HSE06 hybrid DFT run on MnPSe3 (manganese phosphorus triselenide) (space group R-3, rhombohedral), (01-12) slab, a half layer of Se termination above Mn, 2 Se and P, from the bulk band edges finished: electron affinity = 3.4 eV
HSE06 hybrid DFT run on Na2S2O7 (sodium pyrosulfate) (space group P-1, triclinic), (001) slab, O termination above 2 O, from the bulk band edges finished: ionization energy = 8.8 eV